Calculated properties

At the r²SCAN+rVV10 level, a C atom (in CH3; bonded to 3 H, and to Al of the surface; one of 2 alike) of reacted GaMe3 (split into CH3Ga (on O) and 2 × CH3 (on Al)) on bare alpha-Al2O3 (0001) (adsorbed at an areal density of 0.73/nm²) (remark: other products may be lower) shows a shortest bond length C-H of 1.09 Å, a longest bond length C-H of 1.10 Å, a bond length C-Al (to the surface) of 1.96 Å and a height above the adsorbate-free surface's top heavy atom of 2.5 Å. At the r²SCAN ΔSCF on r²SCAN+rVV10 geometries level, a C atom (in C2H5S; bonded to 3 H and C) of the adsorbed product of the step OH* + EtSH → SEt* + H2O on OH-terminated m-HfO2(-111) (terminal OH: 2.3 nm⁻², bridging OH: 2.3 nm⁻²) (adsorbed at an areal density of 0.76/nm²) (remark: not checked against measurements; the product may have lower forms) shows a core-level C 1s binding-energy shift (relative to C bonded to 3 H and C in gaseous EtSH) of -1.24 eV, an initial-state part of the C 1s shift (relative to C bonded to 3 H and C in gaseous EtSH) of 0.11 eV and a final-state (screening) part of the C 1s shift (relative to C bonded to 3 H and C in gaseous EtSH) of -1.35 eV. At the GGA-PBEsol level, Zr at the coincidence interface of Mo(110) with O-terminated α-quartz SiO2(0001) (one solute atom per 1.19 nm², matched at 17:6 surface cells, rotated by 4.7°, SiO2 strained by -0.9% and -4.3%) (remark: the same calculation in r2SCAN missed its lab check; an idealized interface, with no sites tried inside the SiO2; the partner has distorted; the conductor would break within itself first; the fracture surfaces are metastable; the bare oxygen-rich face may have a lower form) shows a Rice-Wang change in the work of separation per solute atom (negative if embrittling) (solute on the Mo fracture surface) of 0.66 eV. According to ωB97X-D3(BJ), gaseous Al(vinyl)2⁻ (singlet, anion of: divinylaluminium) has a Al-C distance (center to ligand) of 2.052 Å and a C-Al-C angle of 97 degrees. According to detailed balance with unit sticking on rev-vdW-DF2, NH3 adsorbed on Si-terminated ZrSi2(021) (axes c < a < b) (remark: this method missed its lab check on binding energies) has a log10 of the desorption rate constant in s⁻¹ (200 °C) of 6.7, a log10 of the desorption rate constant in s⁻¹ (300 °C) of 8.2 and a log10 of the desorption rate constant in s⁻¹ (400 °C) of 9.3. At the PBE0-D3(BJ) level, the gas-phase reaction GeBr4 + H2S → GeBr3(SH) + HBr (remark: not checked against measurements; the barrier from the reactants' complex may be much higher) shows an activation enthalpy at 298 K (one step, from separated reactants) of 109.1 kJ/mol and an activation entropy at 298 K and 1 bar (one step, from separated reactants) of -137 J/(mol K). At the LAK on r²SCAN geometries level, a Zn atom (neighbours O at 1.96, 1.97, 1.98 and 2.01 Å; nearest metal Zn at 2.89 Å; 5.02 Å from the defect) at an O vacancy (charge +1; the missing O was bonded to 2 In and 1 Ga; nearest metals Ga at 1.9 Å, In at 2.0 Å, In at 2.5 Å, Ga at 3.3 Å and In at 3.7 Å) in amorphous InGaZnO4 with a low mass density of 4.75 g cm⁻³ (remark: a learned potential made the glass; this form is never the stable one in HSE06) shows a net s spin on the atom (in its PAW sphere) of 0.002 electrons, a net p spin on the atom (in its PAW sphere) of 0.003 electrons and a net d spin on the atom (in its PAW sphere) of 0.002 electrons. According to harmonic transition-state theory on r²SCAN+rVV10//rev-vdW-DF2, *CHCHCH → *C2H2 + *CH on the Si-terminated (10-12) facet of TaSi2 (remark: the same calculation in rev-vdW-DF2 missed its lab check on barriers; the surface itself rearranges) has a log10 of the forward rate constant in s⁻¹ (200 °C) of 2.6, a log10 of the forward rate constant in s⁻¹ (300 °C) of 4.5, a log10 of the forward rate constant in s⁻¹ (400 °C) of 5.7 and a log10 of the backward rate constant in s⁻¹ (300 °C, per site at unit coverages) of 6.6. At the r²SCAN on r²SCAN+rVV10 geometries level, reacted Fe(CO)5 (split into C4FeO4 (on Cu) and CO (on Cu)) on bare Cu(111) (coverage 1.14 per nm²) (remark: other products may be lower) shows a work function with the adsorbate of 5.48 eV. At the r²SCAN+rVV10 level, the reaction O-H* + SiH2(NEt2)2 → O-SiH2(NEt2)* + HNEt2 (first ligand exchange) on hydroxylated m-ZrO2(-111) with 4.5 bridging OH groups per nm² (1.33 nm² slab cell) (remark: not checked against measurements) shows an adsorption energy before reaction (negative if bound) of -1.87 eV, a reaction energy (from the separated reactants to the separated products) of -0.56 eV and a reaction energy (from the separated reactants to the separated products, at the best site found) of -1.41 eV. At the scalar-relativistic MP2 level, an isolated neutral Mg–Zn atom pair (collision treated classically, repulsive wall only, lowest state found, as a function of relative translational energy) (remark: not checked against measurements) shows a momentum-transfer cross section (at 100 eV) of 2.90 Å², a momentum-transfer cross section (at 300 eV) of 1.71 Å², a momentum-transfer cross section (at 1000 eV) of 0.823 Å² and a momentum-transfer cross section (at 3000 eV) of 0.377 Å². According to r²SCAN+rVV10//rev-vdW-DF2, the reaction cyclo[CH2CH2CH2CH2CHCH]* → cyclo[CH2CH2CH2CHCHCH]* + H* on Ru(10-15) (remark: the same calculation in rev-vdW-DF2 missed its lab check) has an activation barrier from the adsorbed reactant of 0.01 eV and an energy of the transition state relative to the gas-phase reactant of -2.18 eV. According to a collision-limit estimate on PBE0-D3(BJ), the gas-phase reaction SiH3(OH) → SiH2(OH) + H (remark: not checked against measurements) has a log10 of an upper bound on the high-pressure rate constant in s⁻¹ (200 °C) of -23.5, a log10 of an upper bound on the high-pressure rate constant in s⁻¹ (300 °C) of -16.4 and a log10 of an upper bound on the high-pressure rate constant in s⁻¹ (400 °C) of -11.5. According to r²SCAN, an In atom (bonded to 6 O; 2.70 Å from the defect) at interstitial H (charge +1; as a hydroxyl; nearest metals Zn at 2.3 Å, Zn at 2.5 Å, In at 2.7 Å, Ga at 2.9 Å and Ga at 3.0 Å) in a-In–Ga–Zn–O with cation ratio In:Ga:Zn = 2:2:1 (remark: not checked against measurements; a learned potential made the glass; includes a lasting rearrangement of the glass; without the cell's charged background, about 0.2 eV higher per unit of positive charge; with the core hole its sign may differ) has an initial-state In 1s binding-energy shift (relative to its element's mean in the defect-free film) of -0.57 eV and an initial-state In 1s binding-energy shift (relative to the same atom without the defect) of -0.02 eV. According to r²SCAN, an O atom (bonded to 3 In and 1 Ga; 2.80 Å from the defect) at an O vacancy holding one H (charge -1; as H on metal; the missing O was bonded to 1 In and 2 Ga; nearest metals Ga at 1.7 Å, Ga at 1.9 Å, In at 2.0 Å, In at 3.2 Å and Ga at 3.2 Å) in amorphous In-Ga oxide (In:Ga = 3:1) (remark: such values missed their lab check; a learned potential made the glass; it may ionize in a larger cell; metals trap two of the electrons, and in HSE06 such forms are almost never as stable as charge +1) has a quadrupole coupling C_Q of ¹⁷O of -1.49 MHz and a field-gradient asymmetry η of 0.50. According to rev-vdW-DF2, CH2C(N)NH2 on the Ni/Si-terminated (111) surface of NiSi has a shortest bond from adsorbate C to surface Si of 1.97 Å, a shortest bond from adsorbate N to surface Si of 1.75 Å, a shortest bond from adsorbate N to surface Ni of 1.98 Å, a C-H bond length within the adsorbate of 1.10 Å, a C-C bond length within the adsorbate of 1.49 Å and a longest C-N bond length within the adsorbate of 1.35 Å.